MgAg2MnO4 in P2/m, -1.5% biaxial strain in the (001) plane | DFT (r2SCAN) | net magnetic moment 0.38 μB/atom
MgRhF6 in P3 | DFT (r2SCAN) | net magnetic moment 0.12 μB/atom
tetragonal NpAsTe in P4/nmm | BEEF-vdW | net magnetic moment 1.21 μB/atom
MgMnF6 in Fm-3m, spins up-down-up-down | HSE12 | net magnetic moment 0.00 μB/atom
trigonal Ba3HfMn2O9 in P-3m1 | DFT (r2SCAN) | net magnetic moment 0.00 μB/atom
tetragonal Mn4Co2SnSi in P-4m2 | DFT-PBEsol (remark: doubtful) | net magnetic moment 0.75 μB/atom
CsCoCl3 in P63/mmc, +0.75% biaxial strain in the (0001) plane | DFT-PBEsol | net magnetic moment 0.60 μB/atom
monoclinic Mn2Fe2Co3 in Cm | hybrid DFT (HSE06) | net magnetic moment 2.64 μB/atom